Simulation summary

Q: What does HSE12 give for cubic Sc6Sn2N (space group #225)?
A: The computed E_gap is 0.0 eV.

Q: What does optB88-vdW give for monoclinic Pd8Al2Sb (100) (space group #12) (6.6 Å slab)?
A: The computed E_gap is 0.0 eV.